With HSE06, we obtain for SrCr₄Se₈ (space group No. 166) (FM ordering) a net magnetic moment μ of 0.81 μB per atom.
Calculations on VHfS₄ (space group No. 82) (magnetic moments reversed on every other (110) plane) with MS-B86bl yield a net magnetic moment μ of 0.00 μB per atom.
With r2SCAN, we obtain for In2PbFeCl6 (space group R-3) (-1.6% uniaxial strain along [11-20]) a net magnetic moment μ of 0.40 μB per atom.
Calculations on BaNi₂O₃ (space group No. 65) with PBEsol yield a net magnetic moment μ of 0.08 μB per atom.
Calculations on IrCoAl2 (space group P4/mmm) (on the lattice of IrCoGa2) with PBEsol yield a net magnetic moment μ of 0.05 μB per atom.
Calculations on Co2Ni2Cu3 (space group Imm2) (-1.5% uniaxial strain along [001], other dimensions held) with r2SCAN yield a net magnetic moment μ of 0.71 μB per atom.
Calculations on Ca₂RuAuO₆ (space group No. 146) with HSE06 yield a net magnetic moment μ of 0.10 μB per atom.
With r2SCAN+rVV10, we obtain for HfPtVS₆ (space group No. 149) a net magnetic moment μ of 0.11 μB per atom.
With MS-PBEl, we obtain for RuAg₂Cu₃ (space group No. 156) a net magnetic moment μ of 0.14 μB per atom.
Calculations on Ca₂RuPtO₆ (space group No. 12) with HSE03 yield a net magnetic moment μ of 0.20 μB per atom.
Calculations on CrV2CN2 (space group Fmmm) (+1% biaxial strain in the (001) plane) with PBEsol yield a net magnetic moment μ of 0.00 μB per atom.
With r2SCAN, we obtain for Ga2CrTeO8 (space group Cmmm) (+2.4% biaxial strain in the (001) plane, other dimensions held) a net magnetic moment μ of 0.17 μB per atom.
Calculations on Co₂FeAl (space group No. 225) with LDA yield a net magnetic moment μ of 1.21 μB per atom. In experiments on it, the saturation moment per atom is 1.3 μB (Heusler).
Calculations on HNiOF (space group No. 160) (moments aligned ↑↑↓↓) with AM05 yield a net magnetic moment μ of 0.00 μB per atom.
With TASK, we obtain for NaTlMnH₆ (space group No. 216) (remark: not the ground state) a net magnetic moment μ of 0.33 μB per atom.
Calculations on CoCu5 (space group C2/m) (on the lattice of CoNi5) with r2SCAN+SOC yield a net magnetic moment μ of 0.28 μB per atom.
With PBEsol, we obtain for Rh₃MnAs₄ (space group No. 6) a net magnetic moment μ of 0.09 μB per atom.
With r2SCAN, we obtain for FeCo₃Ni₃ (space group No. 107) a net magnetic moment μ of 1.48 μB per atom.
With MS-B86bl, we obtain for HfV₂CrN₄ (space group No. 65) (at the lattice parameters of TiV₂CrN₄) a net magnetic moment μ of 0.62 μB per atom.
Calculations on HfFe4Al (space group F-43m) (spins up-up-down-down) with LDA yield a net magnetic moment μ of 0.00 μB per atom.
With r2SCAN-L, we obtain for BaNi₄O₈ (space group No. 166) a net magnetic moment μ of 0.15 μB per atom.
Calculations on Hf₃VO₈ (space group No. 6) with MS1 yield a net magnetic moment μ of 0.08 μB per atom.
Calculations on Mo₃VO₈ (space group No. 25) with PBEsol yield a net magnetic moment μ of 0.10 μB per atom.
Calculations on V₂WFe₂ (space group No. 166) with LDA yield a net magnetic moment μ of 0.57 μB per atom.